Relaxed structures from a DFT study of interstitial Hf at the 90° Shockley partial in Si (Fd-3m)

They can include metastable forms and reference structures, such as a clean host or a free molecule. Learned potentials proposed many of the starting structures, and made any amorphous part.

The defect in the dipole's cell (HfSi576, charge +1, net moment 1 μB), relaxed in r2SCAN:
577
Lattice="18.8433 -18.9121 -0.0004 21.0148 18.9121 -0.0003 0 0 15.3992" pbc="T T T"
Si 16.457 -13.002 0.034
Si 23.091 -12.989 0.045
Si 18.672 -12.211 0.034
Si 25.265 -12.148 0.047
Si 11.929 -9.855 0.021
Si 18.636 -9.852 0
Si 25.241 -9.81 0.008
Si 20.85 -9.059 -0.001
Si 7.476 -6.654 0.042
Si 9.707 -5.79 0.04
Si 29.732 -3.627 0.029
Si 35.83 0.373 0.033
Si 30.688 3.45 0.032
Si 30.69 5.85 0.009
Si 32.944 6.653 0.025
Si 26.257 9.051 -0.001
Si 21.788 9.842 -0.002
Si 28.493 9.861 0.025
Si 15.169 12.186 0.031
Si 21.761 12.201 0.025
Si 17.364 12.962 0.001
Si 23.974 12.992 0.037
Si 17.284 15.299 0.01
Si 19.45 16.139 0.048
Si 21.015 -16.156 0.082
Si 16.565 -15.361 0.07
Si 9.697 -3.374 0.062
Si 5.074 -2.75 0.094
Si 31.925 -2.844 0.13
Si 38.051 -0.41 0.067
Si 35.378 2.711 0.087
Si 8.649 2.897 0.129
Si 4.348 3.569 0.093
Si 23.88 15.352 0.07
Si 4.745 -0.395 0.243
Si 2.489 0.398 0.161
Si 9.094 0.619 0.526
Si 32.468 -0.611 0.682
Si 11.36 0.629 1.429
Si 15.736 -0.4 1.706
Si 13.146 -3.477 1.827
Si 15.444 -2.746 1.832
Si 34.635 -0.598 1.783
Si 28.896 -0.45 1.839
Si 22.355 -0.4 1.813
Si 17.995 0.391 1.78
Si 24.598 0.398 1.801
Si 18.279 2.741 1.834
Si 11.776 2.911 1.791
Si 13.99 3.597 1.816
Si 15.274 -12.267 1.946
Si 15.269 -9.881 1.921
Si 21.951 -9.847 1.927
Si 28.522 -9.802 1.888
Si 17.505 -9.085 1.917
Si 10.814 -9.028 1.948
Si 24.148 -9.033 1.926
Si 30.743 -6.798 1.902
Si 17.542 -6.716 1.884
Si 24.172 -6.686 1.899
Si 13.084 -5.858 1.878
Si 19.775 -5.921 1.886
Si 26.38 -5.901 1.891
Si 19.878 -3.56 1.855
Si 26.459 -3.555 1.881
Si 22.11 -2.753 1.862
Si 28.675 -2.805 1.924
Si 24.942 2.74 1.862
Si 20.517 3.543 1.851
Si 27.235 3.508 1.914
Si 14.052 5.936 1.857
Si 20.629 5.901 1.881
Si 27.329 5.883 1.906
Si 16.257 6.706 1.877
Si 22.862 6.693 1.892
Si 9.687 6.796 1.874
Si 16.279 9.052 1.912
Si 22.899 9.056 1.92
Si 11.904 9.801 1.888
Si 18.48 9.844 1.917
Si 25.131 9.84 1.93
Si 18.447 12.196 1.944
Si 17.703 -16.16 1.992
Si 19.898 -15.358 1.998
Si 19.789 -13.002 1.961
Si 21.987 -12.202 1.963
Si 10.827 -6.623 1.953
Si 32.924 -6.01 1.991
Si 6.32 -5.888 1.973
Si 6.25 -3.516 2.006
Si 35.072 -2.889 1.962
Si 8.47 -2.652 2.022
Si 39.01 0.39 2.043
Si 31.713 2.643 2.016
Si 5.444 2.764 2.027
Si 34.061 3.392 1.967
Si 7.57 3.658 2.041
Si 34.046 5.806 1.95
Si 7.51 5.989 1.976
Si 29.586 6.644 1.959
Si 29.606 9.044 1.952
Si 25.111 12.211 1.957
Si 20.645 12.989 1.954
Si 20.544 15.343 1.981
Si 22.739 16.142 1.999
Si 32.901 -3.688 2.064
Si 1.412 -0.411 2.076
Si 5.815 0.418 2.19
Si 31.078 0.353 2.251
Si 8.093 -0.314 2.384
Si 12.373 -0.305 3.425
Si 14.665 0.404 3.607
Si 12.026 -2.648 3.743
Si 19.057 -0.407 3.719
Si 21.304 0.402 3.746
Si 27.794 0.355 3.714
Si 14.995 2.748 3.733
Si 10.775 3.758 3.742
Si 18.626 -9.865 3.845
Si 14.163 -9.061 3.841
Si 20.842 -9.067 3.845
Si 27.422 -9.053 3.814
Si 14.193 -6.678 3.806
Si 20.87 -6.709 3.814
Si 27.423 -6.734 3.811
Si 29.642 -6.061 3.813
Si 16.445 -5.912 3.803
Si 23.083 -5.905 3.817
Si 29.658 -3.757 3.819
Si 23.174 -3.551 3.79
Si 16.542 -3.548 3.764
Si 18.8 -2.76 3.776
Si 25.389 -2.759 3.793
Si 25.581 -0.406 3.752
Si 35.481 0.322 3.85
Si 28.319 2.677 3.849
Si 21.594 2.752 3.779
Si 17.217 3.539 3.763
Si 23.854 3.548 3.796
Si 17.32 5.898 3.8
Si 23.962 5.909 3.82
Si 10.78 6.062 3.787
Si 12.998 6.738 3.789
Si 19.539 6.691 3.81
Si 26.213 6.683 3.839
Si 19.573 9.048 3.839
Si 13.002 9.058 3.815
Si 21.017 -16.16 3.926
Si 16.514 -15.39 3.888
Si 16.432 -13.025 3.87
Si 23.086 -12.997 3.892
Si 18.653 -12.227 3.874
Si 25.257 -12.162 3.893
Si 11.926 -9.862 3.867
Si 25.226 -9.829 3.854
Si 7.476 -6.653 3.893
Si 9.707 -5.79 3.89
Si 9.699 -3.374 3.912
Si 5.072 -2.754 3.941
Si 37.829 -0.423 3.909
Si 35.301 2.698 3.876
Si 4.347 3.563 3.939
Si 30.686 5.83 3.913
Si 32.934 6.646 3.877
Si 26.253 9.061 3.857
Si 15.202 9.822 3.853
Si 21.788 9.841 3.85
Si 28.491 9.862 3.88
Si 15.176 12.151 3.906
Si 21.759 12.2 3.877
Si 17.352 12.97 3.885
Si 23.974 12.988 3.887
Si 17.272 15.315 3.93
Si 23.878 15.348 3.918
Si 19.43 16.149 3.91
Si 31.776 -2.863 3.981
Si 2.495 0.396 3.997
Si 8.65 2.895 3.978
Si 30.643 3.435 3.952
Si 4.749 -0.398 4.086
Si 31.167 -0.616 4.418
Si 9.096 0.617 4.376
Si 11.361 0.628 5.279
Si 28.97 -0.654 5.432
Si 15.735 -0.399 5.561
Si 17.994 0.391 5.638
Si 11.776 2.91 5.642
Si 28.52 -9.798 5.736
Si 30.737 -6.79 5.746
Si 17.553 -6.702 5.733
Si 24.149 -6.714 5.745
Si 13.085 -5.859 5.727
Si 19.785 -5.912 5.735
Si 26.352 -5.95 5.733
Si 19.885 -3.553 5.706
Si 26.399 -3.62 5.715
Si 13.147 -3.477 5.677
Si 28.605 -2.94 5.711
Si 15.445 -2.746 5.683
Si 22.116 -2.748 5.713
Si 22.348 -0.395 5.686
Si 24.581 0.411 5.686
Si 18.278 2.74 5.688
Si 24.935 2.752 5.73
Si 20.515 3.544 5.709
Si 13.99 3.595 5.667
Si 14.052 5.934 5.71
Si 20.627 5.902 5.736
Si 16.258 6.701 5.735
Si 9.687 6.798 5.723
Si 11.904 9.807 5.74
Si 17.684 -16.161 5.812
Si 19.884 -15.364 5.832
Si 13.09 -13.028 5.798
Si 19.779 -13.008 5.803
Si 15.316 -12.22 5.793
Si 21.977 -12.212 5.808
Si 21.939 -9.859 5.774
Si 15.292 -9.849 5.768
Si 17.523 -9.065 5.765
Si 24.134 -9.054 5.773
Si 10.814 -9.029 5.796
Si 10.829 -6.624 5.802
Si 32.912 -5.975 5.823
Si 6.321 -5.888 5.823
Si 34.987 -2.773 5.841
Si 38.974 0.387 5.822
Si 27.223 3.516 5.76
Si 34.174 3.511 5.81
Si 27.321 5.886 5.771
Si 7.51 5.99 5.824
Si 22.86 6.694 5.75
Si 29.577 6.657 5.825
Si 16.281 9.045 5.776
Si 22.899 9.057 5.774
Si 29.603 9.052 5.812
Si 18.482 9.837 5.772
Si 25.129 9.843 5.788
Si 18.451 12.186 5.803
Si 25.111 12.214 5.81
Si 20.643 12.994 5.803
Si 20.544 15.352 5.833
Si 22.739 16.144 5.844
Si 32.853 -3.641 5.89
Si 6.251 -3.516 5.855
Si 8.471 -2.652 5.871
Si 1.388 -0.411 5.881
Si 34.57 -0.43 5.911
Si 31.944 2.674 5.852
Si 5.445 2.765 5.874
Si 7.571 3.659 5.889
Si 5.816 0.418 6.034
Si 8.093 -0.314 6.233
Si 32.293 0.337 6.201
Si 12.372 -0.306 7.276
Si 28.034 0.297 7.419
Si 25.737 -0.409 7.538
Si 14.662 0.404 7.459
Si 29.65 -3.747 7.646
Si 16.545 -3.545 7.616
Si 23.188 -3.541 7.639
Si 18.804 -2.759 7.628
Si 25.407 -2.752 7.629
Si 12.026 -2.649 7.593
Si 19.058 -0.406 7.58
Si 21.305 0.401 7.613
Si 28.41 2.646 7.627
Si 14.992 2.748 7.587
Si 21.591 2.751 7.639
Si 17.215 3.535 7.616
Si 10.774 3.76 7.592
Si 10.78 6.065 7.637
Si 12.999 6.743 7.64
Si 16.576 -15.35 7.738
Si 16.465 -12.992 7.719
Si 23.082 -12.998 7.739
Si 18.678 -12.206 7.724
Si 25.255 -12.163 7.742
Si 11.934 -9.849 7.717
Si 18.64 -9.847 7.694
Si 25.225 -9.83 7.702
Si 14.173 -9.051 7.689
Si 20.854 -9.056 7.695
Si 27.422 -9.053 7.665
Si 14.198 -6.671 7.656
Si 20.88 -6.698 7.665
Si 27.424 -6.733 7.659
Si 7.476 -6.65 7.747
Si 29.644 -6.052 7.663
Si 16.451 -5.908 7.653
Si 23.093 -5.897 7.666
Si 9.709 -5.79 7.739
Si 35.386 2.761 7.728
Si 23.849 3.547 7.656
Si 30.723 5.809 7.739
Si 17.321 5.89 7.653
Si 23.963 5.908 7.679
Si 19.536 6.69 7.664
Si 26.215 6.683 7.697
Si 32.957 6.666 7.722
Si 19.574 9.046 7.693
Si 13.002 9.063 7.666
Si 26.254 9.062 7.715
Si 21.787 9.845 7.7
Si 15.194 9.851 7.702
Si 28.492 9.867 7.735
Si 21.76 12.205 7.724
Si 17.346 12.991 7.723
Si 23.974 12.994 7.736
Si 21.006 -16.159 7.765
Si 9.699 -3.374 7.761
Si 31.778 -2.866 7.833
Si 5.075 -2.749 7.787
Si 37.979 -0.399 7.781
Si 2.472 0.395 7.821
Si 35.742 0.409 7.755
Si 8.649 2.898 7.828
Si 30.739 3.399 7.753
Si 4.34 3.562 7.784
Si 15.161 12.192 7.751
Si 17.25 15.34 7.755
Si 23.882 15.355 7.765
Si 19.427 16.152 7.759
Si 4.735 -0.395 7.921
Si 31.361 -0.583 8.247
Si 9.097 0.62 8.224
Si 11.359 0.629 9.129
Si 29.106 -0.618 9.257
Si 15.731 -0.4 9.413
Si 13.147 -3.476 9.528
Si 28.64 -2.896 9.546
Si 15.445 -2.746 9.534
Si 22.415 -0.401 9.518
Si 17.988 0.39 9.492
Si 24.689 0.38 9.494
Si 18.274 2.739 9.541
Si 11.774 2.912 9.493
Si 27.265 3.477 9.534
Si 13.987 3.6 9.519
Si 13.117 -12.997 9.645
Si 15.34 -12.199 9.642
Si 15.304 -9.832 9.618
Si 21.949 -9.848 9.625
Si 28.522 -9.794 9.588
Si 17.534 -9.054 9.615
Si 10.821 -9.024 9.646
Si 24.145 -9.042 9.624
Si 30.743 -6.778 9.596
Si 17.56 -6.693 9.583
Si 24.163 -6.699 9.595
Si 13.087 -5.856 9.578
Si 19.792 -5.906 9.586
Si 26.369 -5.927 9.581
Si 26.427 -3.59 9.556
Si 19.895 -3.548 9.557
Si 22.131 -2.748 9.563
Si 24.964 2.726 9.568
Si 20.51 3.543 9.561
Si 34.235 3.553 9.645
Si 14.049 5.94 9.563
Si 20.626 5.899 9.586
Si 27.352 5.864 9.61
Si 16.255 6.705 9.579
Si 22.856 6.698 9.6
Si 9.687 6.801 9.574
Si 16.28 9.05 9.614
Si 22.898 9.06 9.623
Si 11.906 9.816 9.591
Si 18.479 9.847 9.617
Si 25.128 9.847 9.638
Si 18.449 12.2 9.642
Si 17.716 -16.144 9.671
Si 19.908 -15.35 9.688
Si 19.794 -12.995 9.655
Si 21.99 -12.201 9.66
Si 10.83 -6.62 9.653
Si 6.32 -5.88 9.672
Si 32.911 -5.938 9.688
Si 6.251 -3.51 9.703
Si 35.001 -2.767 9.683
Si 8.472 -2.65 9.72
Si 34.747 -0.407 9.706
Si 39.057 0.409 9.704
Si 32.046 2.666 9.652
Si 5.438 2.766 9.722
Si 7.566 3.66 9.738
Si 7.508 5.992 9.674
Si 29.608 6.638 9.655
Si 29.615 9.043 9.655
Si 25.111 12.218 9.659
Si 20.647 12.995 9.651
Si 20.553 15.35 9.674
Si 22.747 16.147 9.693
Si 32.837 -3.591 9.772
Si 1.439 -0.404 9.751
Si 5.809 0.419 9.874
Si 32.542 0.364 9.998
Si 8.088 -0.312 10.075
Si 12.367 -0.306 11.126
Si 28.094 0.247 11.271
Si 14.657 0.403 11.308
Si 12.024 -2.649 11.443
Si 19.076 -0.407 11.417
Si 25.774 -0.42 11.408
Si 21.334 0.398 11.437
Si 14.99 2.747 11.435
Si 28.431 2.653 11.434
Si 10.771 3.762 11.442
Si 18.645 -9.842 11.546
Si 20.858 -9.053 11.546
Si 14.181 -9.043 11.541
Si 27.428 -9.04 11.515
Si 14.202 -6.665 11.508
Si 20.884 -6.696 11.516
Si 27.431 -6.717 11.51
Si 29.654 -6.031 11.513
Si 16.455 -5.904 11.503
Si 23.099 -5.898 11.518
Si 29.662 -3.72 11.487
Si 16.549 -3.542 11.465
Si 23.2 -3.543 11.491
Si 18.809 -2.757 11.476
Si 25.426 -2.76 11.485
Si 21.603 2.748 11.479
Si 30.839 3.427 11.537
Si 17.211 3.539 11.465
Si 23.865 3.54 11.487
Si 17.318 5.896 11.5
Si 23.968 5.903 11.517
Si 10.778 6.068 11.488
Si 19.535 6.69 11.509
Si 26.222 6.668 11.528
Si 12.995 6.753 11.493
Si 19.575 9.045 11.533
Si 12.999 9.077 11.521
Si 15.2 9.84 11.543
Si 21.787 9.844 11.548
Si 21.014 -16.153 11.627
Si 16.598 -15.338 11.597
Si 16.474 -12.981 11.573
Si 23.088 -12.992 11.593
Si 18.687 -12.2 11.577
Si 25.261 -12.156 11.594
Si 11.943 -9.838 11.569
Si 25.231 -9.822 11.554
Si 7.475 -6.647 11.59
Si 9.708 -5.789 11.589
Si 9.697 -3.372 11.612
Si 5.078 -2.748 11.639
Si 38.032 -0.399 11.641
Si 35.809 0.419 11.596
Si 35.413 2.763 11.563
Si 4.346 3.568 11.64
Si 30.748 5.826 11.588
Si 32.979 6.679 11.572
Si 26.258 9.053 11.556
Si 28.491 9.869 11.571
Si 15.177 12.174 11.582
Si 21.763 12.203 11.571
Si 17.355 12.993 11.57
Si 23.976 12.995 11.586
Si 17.273 15.347 11.59
Si 23.885 15.354 11.614
Si 19.45 16.151 11.603
Si 31.739 -2.734 11.698
Si 2.513 0.405 11.684
Si 8.645 2.9 11.677
Si 4.76 -0.392 11.779
Si 31.389 -0.37 11.955
Si 9.085 0.62 12.074
Si 11.352 0.628 12.978
Si 28.869 -0.826 13.292
Si 15.735 -0.4 13.256
Si 17.995 0.391 13.328
Si 24.669 0.384 13.33
Hf 29.842 1.427 13.334
Si 11.771 2.909 13.341
Si 28.525 -9.783 13.44
Si 17.561 -6.693 13.434
Si 26.351 -5.965 13.443
Si 13.086 -5.858 13.428
Si 19.793 -5.906 13.436
Si 26.375 -3.642 13.432
Si 13.146 -3.477 13.377
Si 19.896 -3.549 13.405
Si 15.444 -2.746 13.382
Si 22.133 -2.748 13.411
Si 22.406 -0.401 13.36
Si 18.278 2.74 13.384
Si 24.962 2.723 13.402
Si 20.515 3.543 13.402
Si 27.263 3.465 13.397
Si 13.985 3.596 13.366
Si 14.05 5.935 13.408
Si 20.628 5.902 13.431
Si 27.352 5.858 13.441
Si 16.254 6.705 13.429
Si 22.861 6.694 13.442
Si 9.689 6.81 13.426
Si 11.903 9.841 13.447
Si 17.706 -16.149 13.54
Si 19.9 -15.353 13.548
Si 13.123 -12.986 13.505
Si 19.789 -12.999 13.512
Si 15.348 -12.195 13.499
Si 21.986 -12.206 13.514
Si 21.943 -9.856 13.478
Si 15.305 -9.829 13.471
Si 17.535 -9.054 13.468
Si 24.138 -9.055 13.477
Si 10.819 -9.025 13.496
Si 24.147 -6.719 13.451
Si 30.74 -6.744 13.459
Si 10.829 -6.621 13.503
Si 32.926 -5.954 13.5
Si 6.32 -5.885 13.522
Si 32.882 -3.615 13.545
Si 28.611 -3.075 13.451
Si 35.023 -2.755 13.508
Si 34.757 -0.38 13.506
Si 34.332 3.566 13.521
Si 7.512 5.998 13.526
Si 29.59 6.66 13.479
Si 16.28 9.05 13.463
Si 22.899 9.057 13.469
Si 29.608 9.056 13.492
Si 18.484 9.833 13.459
Si 25.13 9.843 13.481
Si 18.46 12.18 13.478
Si 25.111 12.215 13.507
Si 20.652 12.989 13.499
Si 20.562 15.343 13.522
Si 22.753 16.145 13.543
Si 6.249 -3.513 13.556
Si 8.469 -2.65 13.572
Si 1.466 -0.403 13.602
Si 39.096 0.412 13.557
Si 5.443 2.769 13.577
Si 32.119 2.797 13.591
Si 7.57 3.665 13.591
Si 5.809 0.421 13.741
Si 8.088 -0.312 13.934
Si 32.519 0.397 13.923
Si 12.37 -0.306 14.973
Si 14.662 0.403 15.154
Si 16.544 -3.547 15.314
Si 23.186 -3.545 15.347
Si 18.803 -2.76 15.322
Si 12.024 -2.648 15.293
Si 19.065 -0.408 15.261
Si 25.675 -0.409 15.276
Si 27.949 0.284 15.256
Si 21.316 0.399 15.278
Si 14.993 2.747 15.282
Si 21.602 2.749 15.322
Si 17.215 3.537 15.311
Si 23.866 3.541 15.33
Si 10.774 3.76 15.291
Si 17.321 5.894 15.348
Si 10.781 6.065 15.335
Si 12.998 6.744 15.336
Si 14.167 -9.058 15.392
Si 27.441 -9.02 15.371
Si 14.195 -6.675 15.358
Si 20.876 -6.701 15.368
Si 27.459 -6.689 15.373
Si 29.683 -5.965 15.394
Si 16.448 -5.911 15.353
Si 23.091 -5.9 15.371
Si 25.408 -2.758 15.352
Si 28.314 2.651 15.367
Si 23.968 5.903 15.362
Si 19.537 6.692 15.359
Si 26.223 6.666 15.371
Si 19.573 9.049 15.387
Si 13.003 9.065 15.36
Si 15.196 9.847 15.39
